{"formula": "LuAlO3", "sg": "Pnma", "xc": "r2SCAN", "atomic volume [Å³ per atom]": 9.9}
{"formula": "La2MgFeO6", "sg": "C2/m, No. 12", "xc": "r2SCAN+U", "highest magnetic moment on any atom [μB]": 3.31, "magnetisation μ0M [T]": 0.00, "lowest energy among non-FM spin configurations, referenced to FM [meV per magnetic atom]": -4}
{"formula": "La3Co11Si4", "sg": "P-62m, No. 189", "xc": "PBE", "magnetization M [μB per atom]": 0.39}
{"formula": "Ba2TaMoO6", "sg": "Fm-3m, No. 225", "xc": "HSE06", "atomic volume [Å³ per atom]": 13.7}
{"formula": "Mg2IrPt2Al", "sg": "P4mm, No. 99", "xc": "r2SCAN", "magnetization M [μB per atom]": 0.00}
{"formula": "CrFe5C2", "sg": "P2_1/m, No. 11", "xc": "PBE", "magnetization M [μB per atom]": 0.90}
{"formula": "Ba2GeSe4", "sg": "P2_1/m, No. 11", "xc": "PBE", "formation enthalpy [eV per atom]": -1.38}
{"formula": "UAlSi", "sg": "I4_1md, No. 109", "xc": "r2SCAN", "atomic volume [Å³ per atom]": 20.6}
{"formula": "ScZr2ReCu2", "sg": "P-3m1, No. 164", "xc": "r2SCAN", "formation enthalpy [eV per atom]": -0.23}
{"formula": "NaLiS", "sg": "P4/nmm, No. 129", "xc": "HSEsol", "formation enthalpy [eV per atom]": -1.34}
{"formula": "AgIn5Po8", "sg": "P-42m, No. 111", "xc": "r2SCAN+rVV10", "atomic volume [Å³ per atom]": 37.7}
{"formula": "CaPdCd2", "sg": "Cmcm", "xc": "r2SCAN", "density ρ [g/cc]": 6.94, "cohesive energy [eV per atom]": 2.61, "N(EF) [per eV per atom]": 0.50}